{"compound": "dissociation of one N(CH3)2 ligand from adsorbed Mo((CH3)3CN)2(N(CH3)2)2, giving Mo((CH3)3CN)2(N(CH3)2)* and N(CH3)2*, on Mo(321) at a CH3 precoverage of 5.4 nm⁻²", "system": "in-plane cell area 1.67 nm²", "method": "rev-vdW-DF2", "remark": "the barrier may be far too high, as the path may not begin at the reactant's lowest pose; the saddle has no imaginary mode on a rigid slab; the layer rearranges into a higher form than its reference, and a lower one may exist; the search may have missed a lower arrangement of the layer", "stretched Mo-N bond length in the TS geometry (bond breaking) [Å]": 3.61, "net Bader charge of the adsorbate at the transition state [e]": -1.99, "ZPE correction to the forward barrier [eV]": -0.03}
{"compound": "H-decorated V_O near the interface between amorphous Al2O3 and the (-201) face of β-Ga2O3", "system": "3.1 Å from interface 1 on the amorphous Al2O3 side", "method": "HISS", "remark": "one site in one model; the passivant doesn't stay bonded at the defect; includes a wider rearrangement of the stack; its depth differs with its charge; the same calculation in HSE06 missed its lab check", "E(+3/+1) − EV(β-Ga2O3) [eV]": 4.00}
{"compound": "AlN:O in the held-flat layered hexagonal structure, O on 6.25% of anion sites, compensating cation vacancies on 2.08% of cation sites", "system": "clamped to the wurtzite phase's (0001) plane at +3% biaxial strain, Al47N45O3 cell", "method": "r2SCAN+rVV10", "remark": "not checked against measurements", "energy difference from the wurtzite film, E − E_film(wurtzite) [meV per formula unit]": 194.3}
{"compound": "the reaction Zr(C2H4)I3* → ZrI3* + C2H4* on Al-terminated D023-ZrAl3(110)", "method": "optB88-vdW//rev-vdW-DF2", "remark": "the same calculation in rev-vdW-DF2 missed its lab check; no saddle was found on the path", "top of the proposed energy profile, referenced to the adsorbed reactant [eV]": 0.53}